transition-state theory on rev-vdW-DF2//r2SCAN+rVV10 predicts that tricarbonyl(trimethylenemethane)ruthenium adsorbed on a full inhibitor layer of butyl(dimethylamino)dimethylsilane (bound by SiMe2(nBu)(NMe2) → SiC8H20N* + ½ H2; 1.3 per nm²), less one molecule per cell, on bare Cu(111) (1.48 nm² cell, gas at 10 Pa) (remark: not checked against measurements; with estimated vibrations) has a log10 of the equilibrium fractional coverage by the intact molecule, ignoring reactions (250 °C) of -8.3. transition-state theory on optB88-vdW//r2SCAN+rVV10 predicts that MoO2Cl2 adsorbed on a full inhibitor layer of butanoic acid (bound by nPrCOOH → C4H7O2* + ½ H2; 5.6 per nm²) on clean TiN (100) facet (1.78 nm² cell) (remark: not checked against measurements; the adsorbed precursor is ionized, so this holds only at about one per cell; with estimated vibrations) has a Arrhenius activation energy of molecular desorption (400 °C) of 0.68 eV, a log10 of the rate constant of molecular desorption in s⁻¹ (250 °C) of 9.9, a log10 of the rate constant of molecular desorption in s⁻¹ (400 °C) of 11.4 and a log10 of the rate constant of molecular desorption in s⁻¹ (550 °C) of 12.3. HSE06-D3(BJ)//r2SCAN+rVV10 predicts that the reaction C6H6N* + H* → aniline at a full inhibitor layer of aniline (bound by aniline + NH2* → C6H6N* + NH3; 3.8 per nm²) on aminated monoclinic HfO2(001), with 3.8 bridging NH2 and 3.8 bridging OH per nm² (1.06 nm² cell) (remark: r2SCAN+rVV10 missed its lab check on layers' densities and losses; the slab has a lower form) has an activation barrier of 0.90 eV, a reaction energy (to the adsorbed products) of 0.10 eV, a reaction energy (to the separated products) of 1.88 eV and a desorption energy of the gaseous product of 1.78 eV. transition-state theory on rev-vdW-DF2//r2SCAN+rVV10 predicts that the reaction Hf(NMe2)4 → Hf(NMe2)3* + NMe2* (Hf(NMe2)4 = tetrakis(dimethylamido)hafnium) at a full inhibitor layer of octylphosphonic acid (bound by OctPO3H2 → PC8H18O3* + ½ H2; 5.7 per nm²) on bare Ru(0001) (1.57 nm² cell, gas at 10 Pa) (remark: not checked against measurements; a structure isn't fully relaxed; a surface atom is drawn up, over an unknown barrier; from a constrained structure, not a true saddle; the final products' energy is unknown; with estimated vibrations) has a log10 of the net rate per site in s⁻¹, ignoring competing reactions (150 °C) of -88.0, a log10 of the net rate per site in s⁻¹, ignoring competing reactions (250 °C) of -72.4 and a log10 of the net rate per site in s⁻¹, ignoring competing reactions (350 °C) of -61.8. transition-state theory on r2SCAN+rVV10 gives bis(tert-butylimido)bis(dimethylamido)molybdenum adsorbed on a full inhibitor layer of aniline (bound by aniline → C6H6N* + ½ H2; 2.7 per nm²) on bare W(110) (1.48 nm² cell) (remark: not checked against measurements; with estimated vibrations) a Arrhenius activation energy of molecular desorption (250 °C) of 0.96 eV, a log10 of the prefactor of molecular desorption in s⁻¹ (250 °C) of 19.7, a log10 of the rate constant of molecular desorption in s⁻¹ (150 °C) of 8.2, a log10 of the rate constant of molecular desorption in s⁻¹ (250 °C) of 10.4 and a log10 of the rate constant of molecular desorption in s⁻¹ (350 °C) of 11.9. optB88-vdW//r2SCAN+rVV10 gives the reaction O-[C3H9Si]* + Si(OH)(OtBu)3 → O-Si(OtBu)3* + [C3H9Si]OH (Si(OH)(OtBu)3 = tris(tert-butoxy)(hydroxy)silane) at a full inhibitor layer of (dimethylamino)trimethylsilane (bound by SiMe3(NMe2) + H* → SiC3H9* + C2H7N; 0.7 per nm²) on methylated amorphous SiO2 as a model for SiOCH, with 2.8 Si–CH3 nm⁻² and 1.4 OH nm⁻² (1.45 nm² cell) (remark: not checked against measurements; a higher saddle may lie on the way; from a constrained structure, not a true saddle; one patch of a glass that a learned potential made; the slab may have a lower form) a transition-state energy (relative to the separated reactants) of 2.11 eV and an activation barrier (from the adsorbed state) of 3.39 eV.